Calculated properties

Crystal & Case & Method & Remark & Calculated gap between occupied and unoccupied bands of the doped supercell at the sampled k-points [eV] \\
\hline
diamond (Fd-3m) with 1.56% of the C atoms replaced by Ge (2.8×10²¹ cm⁻³) & periodic array of neutral dopants, at the undoped r2SCAN lattice, no spin-orbit coupling & HSE06 on r²SCAN geometries & not checked against measurements; other states lie between the host-like edges & 5.004 \\
Zn2SnO4 (P4122) with Zr on 12.5% of the Zn sites (3.1×10²¹ cm⁻³) & periodic array of neutral dopants, site beside 4 O, at the undoped r2SCAN lattice, site symmetry 1, no spin-orbit coupling & TASK on r²SCAN geometries & not checked against measurements; the host is distorted throughout the cell; another form is close in energy, and other methods may prefer it & 2.002 \\